First-principles data

r2SCAN+rVV10 gives I4/mcm ditantalum boride (101)/Pnma copper antimony disulfide (001) (remark: this method failed a lab check: work of separation) an interfacial work of separation of 3.50 J/m^2.
r2SCAN+rVV10 predicts that Ccce AuSn4 (110)/Fm-3m PtSn2 (110) has an interfacial work of separation of 1.13 J/m^2, a minimum atom–atom distance between film and substrate of 2.66 angstrom and an interfacial contact potential of -0.34 eV.
r2SCAN+rVV10 predicts that Pnma Ir2Si (001)/Pmmn Cu3Al (001) has an interfacial work of separation of 4.05 J/m^2, a minimum atom–atom distance between film and substrate of 2.51 angstrom and an interfacial contact potential of 0.74 eV.
r2SCAN+rVV10 gives Pnma YF3(010) on Pnma SnS(100) an interfacial work of separation of 0.27 J/m^2, a minimum atom–atom distance between film and substrate of 2.89 angstrom and an interface dipole barrier of 0.08 eV.
r2SCAN+rVV10 predicts that Fm-3m ThN(110) on R3c BaB2O4(11-20) (remark: this method failed a lab check: work of separation) has an interfacial work of separation of 1.02 J/m^2.
r2SCAN+rVV10 predicts that Fm-3m nickel disilicide (111)/P6_3/mmc boron nitride (0001) (remark: this method failed a lab check: work of separation) has an interfacial work of separation of 0.35 J/m^2.
r2SCAN+rVV10 predicts that P6_3/mmc lanthanum (0001)/R-3m RbTbSe2 (0001) (remark: this method failed a lab check: work of separation) has an interfacial work of separation of 0.19 J/m^2.
r2SCAN+rVV10 predicts that Pnma molybdenum digermanide (100)/Fm-3m nickel disilicide (111) has an interfacial work of separation of 2.35 J/m^2, a minimum atom–atom distance between film and substrate of 2.33 angstrom and an interfacial contact potential of 0.29 eV.
r2SCAN+rVV10 predicts that P4_2/nmc hafnium oxide (100)/C2/c Bi2Se3O10 (100) has an interfacial work of separation of 1.09 J/m^2, a minimum atom–atom distance between film and substrate of 1.71 angstrom and an interface dipole barrier of -1.61 eV.
r2SCAN+rVV10 predicts that P-4m2 HgCdTe2(100) [zincblende (110)] on I4/mmm Ba2ZrS4(001) has an interfacial work of separation of 0.32 J/m^2, a minimum atom–atom distance between film and substrate of 2.59 angstrom and an interface dipole barrier of 1.15 eV.
r2SCAN+rVV10 predicts that R-3m MgAl2Se4 (0001)/I-42d silver gallium sulfide (101) has an interfacial work of separation of 0.23 J/m^2, a minimum atom–atom distance between film and substrate of 2.89 angstrom and an interface dipole barrier of -0.56 eV.
r2SCAN+rVV10 gives Fm-3m erbium arsenide (100)/I4/mmm bismuth oxyselenide (103) (remark: this method failed a lab check: work of separation) an interfacial work of separation of 1.40 J/m^2.
r2SCAN+rVV10 gives R-3c aluminum fluoride (01-12)/Pnma dicalcium germanide (001) an interfacial work of separation of 0.81 J/m^2, a minimum atom–atom distance between film and substrate of 2.23 angstrom and an interface dipole barrier of 2.76 eV.
r2SCAN+rVV10 predicts that Cmcm YGe (010)/Pnnm tetraindium triselenide (010) (remark: this method failed a lab check: work of separation) has an interfacial work of separation of 0.85 J/m^2.
r2SCAN+rVV10 gives Fm-3m LuS(100) on Cmcm Al2TiO5(010) (remark: this method failed a lab check: work of separation) an interfacial work of separation of 1.45 J/m^2.
r2SCAN+rVV10 gives P6_3/mmc molybdenum diselenide (0001)/Fm-3m ceria (111) an interfacial work of separation of 0.37 J/m^2, a minimum atom–atom distance between film and substrate of 3.07 angstrom and an interface dipole barrier of -0.02 eV.
r2SCAN+rVV10 predicts that I4_1/amd yttrium disilicide (001)/P-3m1 BaMg2As2 (10-11) (remark: this method failed a lab check: work of separation) has an interfacial work of separation of 0.80 J/m^2.
r2SCAN+rVV10 predicts that F-43m aluminum phosphide (110)/R-3m barium orthovanadate (01-15) has an interfacial work of separation of 1.17 J/m^2, a minimum atom–atom distance between film and substrate of 1.83 angstrom and an interface dipole barrier of 1.93 eV.
r2SCAN+rVV10 gives Fm-3m strontium oxide (100)/Fm-3m beryllium carbide (111) an interfacial work of separation of 1.01 J/m^2, a minimum atom–atom distance between film and substrate of 1.63 angstrom and an interface dipole barrier of -2.69 eV.
r2SCAN+rVV10 gives C2/m Ga2O3(100) on Fm-3m MgSe(100) an interfacial work of separation of 0.47 J/m^2, a minimum atom–atom distance between film and substrate of 2.07 angstrom and an interface dipole barrier of -0.03 eV.
r2SCAN+rVV10 predicts that Pnma neodymium scandate (100)/P2_1/c lanthanum disilicate (011) has an interfacial work of separation of 1.19 J/m^2, a minimum atom–atom distance between film and substrate of 2.08 angstrom and an interface dipole barrier of 2.29 eV.
r2SCAN+rVV10 gives P-3m1 Ge2Sb2Te5(0001) on R-3c Al2O3(0001) an interfacial work of separation of 0.43 J/m^2, a minimum atom–atom distance between film and substrate of 2.98 angstrom and an interface dipole barrier of -0.68 eV.
r2SCAN+rVV10 gives Fd-3m TiW (111) [bcc (111)]/Fm-3m sodium telluride (111) (remark: this method failed a lab check: work of separation) an interfacial work of separation of 0.78 J/m^2.
r2SCAN+rVV10 gives Pnma germanium selenide (001)/R-3m Sb2Te2Se (0001) an interfacial work of separation of 0.25 J/m^2, a minimum atom–atom distance between film and substrate of 3.27 angstrom and an interface dipole barrier of 0.13 eV.
r2SCAN+rVV10 gives Pm-3m ScPt3(100) on I4/mmm La2O2Te(102) (remark: this method failed a lab check: work of separation) an interfacial work of separation of 1.43 J/m^2.
r2SCAN+rVV10 predicts that P6_3/mmc carbon (0001)/R-3 ZnPtF6 (12-32) (remark: this method failed a lab check: work of separation) has an interfacial work of separation of 0.25 J/m^2.
r2SCAN+rVV10 predicts that P4/mmm MnPd (110)/I4/mcm dicobalt boride (110) has an interfacial work of separation of 3.55 J/m^2, a minimum atom–atom distance between film and substrate of 2.46 angstrom and an interfacial contact potential of -0.63 eV.
r2SCAN+rVV10 predicts that P63/mmc Cd(0001) on Ia-3 Gd2O3(110) (remark: this method failed a lab check: work of separation) has an interfacial work of separation of 0.78 J/m^2.
r2SCAN+rVV10 predicts that I4/mmm SrO2(001) on I4/mmm Ba4Sb2O(001) has an interfacial work of separation of 0.78 J/m^2, a minimum atom–atom distance between film and substrate of 2.07 angstrom and an interface dipole barrier of -0.26 eV.
r2SCAN+rVV10 gives R-3m boron subphosphide (01-12)/Pmc2_1 InGaN2 (100) [wurtzite (11-20)] an interfacial work of separation of 3.41 J/m^2, a minimum atom–atom distance between film and substrate of 1.51 angstrom and an interface dipole barrier of 0.31 eV.
r2SCAN+rVV10 gives C2/m niobium diantimonide (10-1)/P6_3/mmc niobium gallium carbide (0001) an interfacial work of separation of 2.70 J/m^2, a minimum atom–atom distance between film and substrate of 2.64 angstrom and an interfacial contact potential of 0.08 eV.
r2SCAN+rVV10 predicts that P2_1/c lanthanum tantalate (001)/Pnma sodium magnesium fluoride (001) has an interfacial work of separation of 1.00 J/m^2, a minimum atom–atom distance between film and substrate of 2.21 angstrom and an interface dipole barrier of -0.20 eV.